DFT results

Within r2SCAN, D022 vanadium trialuminide (100) (space group I4/mmm) (thickness t = 3.8 Å) is found to have a density of states N(E) averaged over approximately EF ± 0.2 eV of 0.670 states/eV per atom, a spin polarization near the Fermi level of -4.77 % and a largest atomic spin magnetic moment of 1.976 μB.
A neutral Se antisite on the S site (Se_S) (site 1 of 2) in Cd5ZnS2Se4 (space group P3m1) (periodic cell with 36 atoms) was studied in PBE0@PBE (remark: doubtful), where its calculated occupied-unoccupied gap equals 2.232 eV.
Within SevenNet-l3i5 (machine-learned potential), δ-hafnium nitride (001) (thickness t = 6.7 Å) is found to have a surface energy σ of 1.38 J/m2.
Within PBE, a neutral Sc interstitial in MgScAlO4 (space group R3m) (under +0.5% of biaxial strain in the (0001) plane (on the ordered crystal's own axes), 28-atom cell) (remark: doubtful) is found to have a total spin moment per cell of 0.498 μB and a largest atomic spin magnetic moment of 0.265 μB.